Simulation summary

ScRuGe (P-62m)
functional: TASK
density of states within about 0.2 eV of the Fermi energy: 0.249 states/eV per atom

Na2ScSbS4 (P2/m)
functional: DFT (r2SCAN)
lowest zone-center optical phonon frequency (negative if imaginary): 60.41 cm-1
mean clamped-ion dielectric constant: 7.122
polarization-averaged long-wavelength refractive index: 2.669